DFT results

Task: estimate the PBE+U result for Al7EuGe3 (R-3c).
Answer: highest spin magnetic moment among all atomic sites 6.730 μB

Q: What does PET-OMat-S (machine-learned potential) give for cubic PbRbCl3?
A: The V/N is 37.2 Å³/atom.

In the lab, unstrained TiBaO3 (tetragonal, P4mm) shows a smallest direct gap of 3.05 eV (single crystal, 298 K, from k^2 extrapolation, optical absorption edge).
Q: What does GW (G0W0@PBE) give for orthorhombic perovskite TiBaO3 (-3% biaxial strain in the (010) plane)?
A: The theoretical min. direct gap is 4.325 eV.

Q: What does SevenNet-l3i5 (machine-learned potential) give for CuScOTe (Pmm2) (+3% biaxial strain in the (001) plane)?
A: The V/N is 19.5 Å³/atom.